* ilmenite-type ZnTiO3 in R-3: r2SCAN+U+rVV10 formation energy from the elements -2.67 eV/atom [measured: formation enthalpy = -309.1 kcal/mol, or -2.681 eV/atom (298 K)]
* ordered Pd2Sb0.5As0.5 in Cmc2_1: r2SCAN+rVV10 formation energy from the elements -0.43 eV/atom
* Fe2GdGe2 in I4/mmm: r²SCAN formation energy from the elements -0.45 eV/atom
* AlAs3Sr3 in Cmce: r²SCAN formation energy from the elements -1.28 eV/atom
* CaSb2Zn2 in P-3m1: vdW-DF-cx formation energy from the elements -0.45 eV/atom
* AsCaRh6Si3 in P-6m2: r²SCAN formation energy from the elements -0.86 eV/atom
* Mg2MnO6W in R3: r2SCAN+U formation energy from the elements -2.54 eV/atom
* PTeZr2 in R3m: r²SCAN formation energy from the elements -1.30 eV/atom
* Ni3Sn4 in C2/m: r²SCAN formation energy from the elements -0.17 eV/atom [measured: formation enthalpy = -168 kJ/mol (298 K)]
* In2S in R-3m: HSEsol formation energy from the elements -0.31 eV/atom
* Cu2NaPSe4 in I-42m: r²SCAN formation energy from the elements -0.42 eV/atom
* Al8Fe2La in Pbam: r²SCAN formation energy from the elements -0.35 eV/atom
* GeSb2Ti4 in I4/mcm: r²SCAN formation energy from the elements -0.61 eV/atom
* In2OSc6 in Fm-3m: r²SCAN formation energy from the elements -1.04 eV/atom
* monoclinic N2O4 in P2_1/c: optB86b-vdW formation energy from the elements -0.32 eV/atom
* CrF6Na3 in P2_1/c: r²SCAN formation energy from the elements -3.10 eV/atom
* CaV3O7 in Pnma: r2SCAN+U formation energy from the elements -2.72 eV/atom
* SSb2 in P-3m1: rev-vdW-DF2 formation energy from the elements -0.13 eV/atom
* LaSc4Cu5 in P4/mmm: r²SCAN formation energy from the elements -0.23 eV/atom
* α-AsGaO4: r²SCAN formation energy from the elements -1.65 eV/atom [measured: formation enthalpy = -240.6 kcal/mol (298 K)]
* orthorhombic PdTi martensite: r²SCAN formation energy from the elements -0.55 eV/atom
* F6RbRu in R-3m: r²SCAN formation energy from the elements -2.39 eV/atom
* Ba4P2O in Cmce: r²SCAN formation energy from the elements -1.69 eV/atom
* Sr5Zn6 in Cmmm: r²SCAN formation energy from the elements -0.21 eV/atom